DFT results

Crystal & Case & Functional & Remark & Result \\
\hline
hydroxylated m-HfO₂(1̄11) with singly coordinated and bridging OH at 2.3 and 2.3 per nm² respectively, after HCl adsorption of 4.6 per nm² & cell area 1.31 nm² & r²SCAN+rVV10 & - & valence band maximum of the slab relative to vacuum -7.81 eV; absolute conduction band edge energy of the slab (vacuum scale) -3.34 eV \\
a-SiO₂ with a surface OH coverage of 4.1 per nm² & full inhibitor layer of acetic acid (bound by AcOH + OH* → C2H3O2* + H2O), 1.45 nm² slab cell, inhibitor loading 3.4 molecules/nm² & r²SCAN+rVV10 & one patch of a glass that a learned potential made; the slab has a lower form & highest occupied level of the slab relative to vacuum -6.75 eV; lowest unoccupied state of the slab, referenced to vacuum -1.45 eV \\
amorphous Si3N4 with 4.3 NH2 and 4.3 NH per nm² & etch step (*N)3Si(NH2) + HF(g) + HF(g) → (*N)2SiF(NH2) + *NH + HF(g) (HF breaking the Si-N back bond, with a second HF as the proton's relay), at the Si that starts bonded to N at 1.72, N at 1.75, N at 1.77 and N at 1.77 Å, whose 1.77 Å bond breaks, 1.16 nm² cell & r²SCAN+rVV10 & its edge-sharing tetrahedra may be unusually reactive; one patch of a glass that a learned potential made; one site of one small amorphous model; the surface is metastable, as it has a lower form & highest occupied energy level of the slab relative to vacuum after the reaction step and removal of any gaseous product -4.70 eV; slab LUMO energy vs. vacuum after reaction, with any gas-phase product removed -0.82 eV; Δμ_⊥ per cell (outward positive, post-step minus pre-step surface, any gas product gone) -0.14 e Å \\
(110)-oriented silicon in which every top surface atom carries one H atom & etch step F2(g) → F (on the site's neighbour H) + F (on the site's own Si), with the surface's Si-H parted, which frees HF (the first reaction of F2 near the Si-Si back bond of (*Si)(*SiH)2SiH), in-plane cell area of 1.25 nm² & r²SCAN+rVV10 & its k-points omit Γ, so the gap may be too wide & position of the slab's highest filled level prior to reaction, with the vacuum level set to zero -5.31 eV; slab LUMO energy vs. vacuum before the reaction step -3.23 eV \\
hydroxylated (0001) surface of α-Al₂O₃, carrying 15.3 bridging OH per nm², with 0.7 HCl per nm² adsorbed & cell area 1.37 nm² & r²SCAN+rVV10 & - & valence band maximum of the slab relative to vacuum -6.65 eV; absolute conduction band edge energy of the slab (vacuum scale) -1.24 eV \\
Si₀.₅Ge₀.₅(100)-(2×1), with one H on each dimer atom, after adsorbing 3.3 HCl per nm² & cell area 1.23 nm² & HSE06//r²SCAN+rVV10 & a rebuilt layer, which a real surface needn't reach; one random arrangement of the alloy; r2SCAN+rVV10 missed its lab check on level shifts & valence band maximum of the slab relative to vacuum -5.76 eV; absolute conduction band edge energy of the slab (vacuum scale) -3.77 eV \\
(011̄2) facet of InF₃ & cell area 1.17 nm² & HSE06-D3(BJ)//r²SCAN+rVV10 & - & valence band maximum of the slab relative to vacuum -10.73 eV; absolute conduction band edge energy of the slab (vacuum scale) -4.55 eV \\
hydroxylated monoclinic ZrO2(-111), with 4.5 bridging OH per nm² & inhibitor layer of acetic acid (bound by AcOH + OH* → C2H3O2* + H2O), 1.33 nm² cell, 0.8 molecules per nm² & r²SCAN+rVV10 & - & highest occupied level of the slab relative to vacuum -6.30 eV; lowest unoccupied state of the slab, referenced to vacuum -1.88 eV \\
1L MoS₂, adsorbed hydrogen at an areal density of 2.9 atoms/nm² & cell area 1.40 nm² & HSE06//r²SCAN+rVV10 & - & valence band maximum of the slab relative to vacuum -4.43 eV; absolute conduction band edge energy of the slab (vacuum scale) -4.05 eV \\
a-InGaZnO₄ with a surface OH coverage of 6.9 per nm² & inhibitor layer of aniline (bound by aniline + OH* → C6H6N* + H2O), 1.16 nm² slab cell, inhibitor loading 0.9 molecules/nm² & r²SCAN+rVV10 & one patch of a glass that a learned potential made; sensitive to the site; the slab has a lower form & highest occupied level of the slab relative to vacuum -5.26 eV; lowest unoccupied state of the slab, referenced to vacuum -3.88 eV \\
ZrO₂(1̄11) (monoclinic, fluorinated surface, 18.0 F/nm²) & for a reconstructed variant of the surface, lateral cell area 1.33 nm² & r²SCAN+rVV10 & the surface has many rebuilt forms, and lower ones may exist; the surface is metastable, as it has a lower form & valence band maximum of the slab relative to vacuum -9.77 eV; absolute conduction band edge energy of the slab (vacuum scale) -5.14 eV \\
adsorbate-free NiO(100) & cell area 1.38 nm² & r²SCAN+rVV10 & - & valence band maximum of the slab relative to vacuum -4.80 eV; absolute conduction band edge energy of the slab (vacuum scale) -2.91 eV \\
diamond(100) slab with H surface coverage of 4.0 atoms per square nanometre, built from the bare (2×1) surface with symmetric dimers & cell area 1.01 nm² & r²SCAN+rVV10 & r2SCAN+rVV10's magnetism here may be an artefact; this method missed its lab check on level shifts & valence band maximum of the slab relative to vacuum -5.41 eV; absolute conduction band edge energy of the slab (vacuum scale) -3.54 eV \\
4H-SiC(000-1), with one H on each top C atom & etch step (*Si)3CH + HCl(g) → (*Si)2CH2 + *SiCl (HCl breaking the C-Si back bond), 0.98 nm² cell & r²SCAN+rVV10 & on the hexagonally stacked one of this polytype's two terraces & position of the slab's highest filled level prior to reaction, with the vacuum level set to zero -4.09 eV; slab LUMO energy vs. vacuum before the reaction step -1.16 eV \\
OH/H₂O-terminated AlN(0001) (3:1 ratio, all topmost Al sites occupied) & etch step *Al + *OH + HF(g) + HF(g) → *Al-F + HF(g) + H2O(g) (HF turning OH into H2O, with a second HF as the proton's relay), in-plane cell area of 1.00 nm² & r²SCAN+rVV10 & one edge is a state of the slab's back; other bonds change too; the polar slab has an unscreened field; the surface is metastable, as it has a lower form & highest occupied energy level of the slab relative to vacuum after the reaction step and removal of any gaseous product -6.93 eV; slab LUMO energy vs. vacuum after reaction, with any gas-phase product removed -3.57 eV \\